Simulation summary

* CuErS$_2$ (Pnma, orthorhombic), V$_{\mathrm{S}}$ center, Wyckoff 4c, x = 0.3, y = 0.25, z = 0.26: r2SCAN with HSE06 band edges (remark: further charges may be stable; 4f levels left out) trap level E$_t$ − E$_v$ (2+/0) 1.26 eV, trap depth E$_c$ − E$_t$ (2+/0) 1.39 eV